Computed values

PBEsol gives AlHfNb2 (No. 123) (keeping the TaNb2Al lattice) an electronic DOS in a window of about ±0.2 eV centered on the Fermi energy of 0.884 states/eV per atom, an avg. Fermi velocity vF of 3.267 10⁵ m/s, an intraband plasma frequency ωp (isotropic average) of 4.490 eV, a free-carrier plasma energy in the ab plane of 4.491 eV, an ωp ∥ c of 4.490 eV and a mean ρ0 × λ over crystal directions of 9.854 10⁻¹⁶ Ω m². WC gives Cu2GaIn3 (No. 115) an electronic DOS in a window of about ±0.2 eV centered on the Fermi energy of 0.334 states/eV per atom. r2SCAN gives PbGe (Imm2) an electronic DOS in a window of about ±0.2 eV centered on the Fermi energy of 0.178 states/eV per atom. LDA predicts that InNi3Sn2 (No. 191) (remark: doubtful) has an electronic DOS in a window of about ±0.2 eV centered on the Fermi energy of 0.358 states/eV per atom. WC predicts that LaYPd2 (Amm2) has an electronic DOS in a window of about ±0.2 eV centered on the Fermi energy of 0.676 states/eV per atom and an avg. Fermi velocity vF of 4.397 10⁵ m/s. HSE06 gives GeMo2Si3 (No. 5) an electronic DOS in a window of about ±0.2 eV centered on the Fermi energy of 0.095 states/eV per atom. PBEsol predicts that orthorhombic chromium monoboride has an electronic DOS in a window of about ±0.2 eV centered on the Fermi energy of 0.664 states/eV per atom and an avg. Fermi velocity vF of 3.432 10⁵ m/s. HSE06 predicts that CGe8Sn (No. 160) has an electronic DOS in a window of about ±0.2 eV centered on the Fermi energy of 0.051 states/eV per atom. PBEsol gives Mo2Cr3Fe (R-3m) an electronic DOS in a window of about ±0.2 eV centered on the Fermi energy of 1.459 states/eV per atom. PBEsol gives CuIn3La4 (No. 25) (under uniaxial strain of -0.5% in the [010] direction) an electronic DOS in a window of about ±0.2 eV centered on the Fermi energy of 1.064 states/eV per atom, a strain energy per atom of 0.064 meV/atom and a uniaxial stress (tension positive) of -0.125 GPa. TM predicts that In3PTe2 (No. 139) has an electronic DOS in a window of about ±0.2 eV centered on the Fermi energy of 0.275 states/eV per atom. LDA gives Tl3H2F (Immm) (at 1.5 GPa) an electronic DOS in a window of about ±0.2 eV centered on the Fermi energy of 0.317 states/eV per atom. GFN1-xTB (tight binding) gives C5Si4Ta (No. 156) an electronic DOS in a window of about ±0.2 eV centered on the Fermi energy of 0.320 states/eV per atom. vdW-DF gives PdTiZn2 (No. 216) an electronic DOS in a window of about ±0.2 eV centered on the Fermi energy of 0.558 states/eV per atom and an avg. Fermi velocity vF of 3.149 10⁵ m/s. r2SCAN+SOC predicts that Z phase (CrNNb) (uniaxial ε_[001] = +2%, ε⊥ = 0) has an electronic DOS in a window of about ±0.2 eV centered on the Fermi energy of 0.361 states/eV per atom, a strain energy per atom of 6.499 meV/atom and a uniaxial stress (tension positive) of 8.938 GPa. r2SCAN gives Co2Ga3Ni (No. 123) an electronic DOS in a window of about ±0.2 eV centered on the Fermi energy of 0.453 states/eV per atom, a modulus of rigidity (Hill average) of 71.67 GPa, an E_Hill of 191.2 GPa, an elastic modulus C11 of 282.7 GPa, an elastic modulus C12 of 126.2 GPa and an elastic modulus C13 of 176.1 GPa. rVV10 gives GaTe (R-3m) an electronic DOS in a window of about ±0.2 eV centered on the Fermi energy of 0.039 states/eV per atom. LDA gives AsFe5 (No. 65) an electronic DOS in a window of about ±0.2 eV centered on the Fermi energy of 0.910 states/eV per atom, a spin polarization P close to the Fermi level of 23.86 % and a highest spin magnetic moment among all atomic sites of 2.208 μ_B. PBEsol predicts that Ti3Ru (Pm-3n) has an electronic DOS in a window of about ±0.2 eV centered on the Fermi energy of 1.422 states/eV per atom. MN15-L predicts that CdMg2OTe2 (C222) has an electronic DOS in a window of about ±0.2 eV centered on the Fermi energy of 0.048 states/eV per atom. PBEsol predicts that CdHgSe2 (No. 123) has an electronic DOS in a window of about ±0.2 eV centered on the Fermi energy of 0.335 states/eV per atom and an avg. Fermi velocity vF of 6.215 10⁵ m/s. N12 predicts that Pd2Si4TiV (No. 123) has an electronic DOS in a window of about ±0.2 eV centered on the Fermi energy of 0.632 states/eV per atom. r2SCAN+rVV10 predicts that Ta2CuPdAl2 (C2/m) has an electronic DOS in a window of about ±0.2 eV centered on the Fermi energy of 0.628 states/eV per atom. LDA predicts that CdSe4Sn3 (No. 123) ([100]–[001] shear strain: +3%) has an electronic DOS in a window of about ±0.2 eV centered on the Fermi energy of 0.119 states/eV per atom. rVV10 predicts that 2H-niobium disulfide (No. 194) (under uniaxial strain of +2% in the [11-20] direction) has an electronic DOS in a window of about ±0.2 eV centered on the Fermi energy of 0.979 states/eV per atom, a strain energy per atom of 3.467 meV/atom and a uniaxial stress (tension positive) of 2.714 GPa. LDA+SOC gives Hf2PdW (No. 123) (under uniaxial strain of +3% in the [110] direction) an electronic DOS in a window of about ±0.2 eV centered on the Fermi energy of 0.715 states/eV per atom and an avg. Fermi velocity vF of 3.739 10⁵ m/s. r2SCAN predicts that anti-rutile dititanium nitride has an electronic DOS in a window of about ±0.2 eV centered on the Fermi energy of 0.460 states/eV per atom, a modulus of rigidity (Hill average) of 120.7 GPa, an E_Hill of 305.1 GPa, an elastic modulus C11 of 307.3 GPa, an elastic modulus C12 of 214.4 GPa and an elastic modulus C13 of 108.9 GPa. LDA (VWN) gives Y2PdAg (P4/mmm) (remark: doubtful) an electronic DOS in a window of about ±0.2 eV centered on the Fermi energy of 0.709 states/eV per atom. OFR2 predicts that In3Ti (No. 139) has an electronic DOS in a window of about ±0.2 eV centered on the Fermi energy of 0.508 states/eV per atom and an avg. Fermi velocity vF of 4.545 10⁵ m/s. MS2 predicts that B1 cadmium selenide (-2.4% (110) biaxial strain) has an electronic DOS in a window of about ±0.2 eV centered on the Fermi energy of 0.205 states/eV per atom, an avg. Fermi velocity vF of 3.580 10⁵ m/s, a strain energy per atom of 10.22 meV/atom and a mean biaxial stress (tension positive) of -3.027 GPa. vdW-DF2 gives Ba2VO4 (I4/mmm) (+2% biaxial strain in the (100) plane) an electronic DOS in a window of about ±0.2 eV centered on the Fermi energy of 0.479 states/eV per atom, a spin polarization P close to the Fermi level of 96.10 % and a highest spin magnetic moment among all atomic sites of 0.913 μ_B. HSE06 gives BaCu2Ge2Sc (No. 164) an electronic DOS in a window of about ±0.2 eV centered on the Fermi energy of 0.308 states/eV per atom.